DFT results

[PET-OMat-S (machine-learned potential)] trigonal ordered W0.5Mo0.5N (space group P3m1), P3m1 order with 6% unlike pairs: Hill-averaged shear modulus GH = 202.3 GPa, Young's modulus E in the Hill approximation = 511.7 GPa, elastic stiffness c11 = 610.1 GPa, elastic stiffness c12 = 251.9 GPa, elastic stiffness c13 = 205.2 GPa, elastic stiffness c33 = 722.7 GPa
[MACE-MPA-0 (machine-learned potential)] monoclinic Mn2Rh2SbIn3 (space group Pm): Hill-averaged shear modulus GH = 30.39 GPa, Young's modulus E in the Hill approximation = 81.45 GPa, Γ-point frequency of the computational cell's topmost phonon branch = 182.6 1/cm
[PET-MAD-S 1.6 (machine-learned potential)] trigonal GaAl2BSb4 (space group P3m1): Hill-averaged shear modulus GH = 33.87 GPa, Young's modulus E in the Hill approximation = 84.84 GPa, elastic stiffness c11 = 100.5 GPa, elastic stiffness c12 = 35.17 GPa, elastic stiffness c13 = 26.95 GPa, elastic stiffness c33 = 137.9 GPa
[PET-OMat-S (machine-learned potential)] orthorhombic ZnGa4 (space group Ccce): Hill-averaged shear modulus GH = 10.41 GPa, Young's modulus E in the Hill approximation = 29.17 GPa, Γ-point frequency of the computational cell's topmost phonon branch = 185.2 1/cm, νH = 0.401, polycrystalline longitudinal sound velocity = 3.243 km/s, polycrystalline shear wave velocity = 1.317 km/s
[PET-OMat-S (machine-learned potential)] AlSc2N3 (space group Immm): Hill-averaged shear modulus GH = 146.5 GPa, Young's modulus E in the Hill approximation = 356.4 GPa
[GFN1-xTB (tight binding)] trigonal Ga3P2As (space group P3m1): Hill-averaged shear modulus GH = 35.78 GPa, Young's modulus E in the Hill approximation = 90.66 GPa, elastic stiffness c11 = 118.3 GPa, elastic stiffness c12 = 42.08 GPa, elastic stiffness c13 = 34.51 GPa, elastic stiffness c33 = 125.0 GPa
[GFN1-xTB (tight binding)] cubic V4C3N (space group Pm-3m): Hill-averaged shear modulus GH = 112.4 GPa, Young's modulus E in the Hill approximation = 285.8 GPa, elastic stiffness c11 = 394.8 GPa, elastic stiffness c12 = 114.9 GPa, elastic stiffness c44 = 97.05 GPa
[SevenNet-l3i5 (machine-learned potential)] trigonal Hg2Mg2S3Se (space group P3m1): Hill-averaged shear modulus GH = 15.75 GPa, Young's modulus E in the Hill approximation = 42.62 GPa, elastic stiffness c11 = 71.23 GPa, elastic stiffness c12 = 40.87 GPa, elastic stiffness c13 = 33.17 GPa, elastic stiffness c33 = 78.04 GPa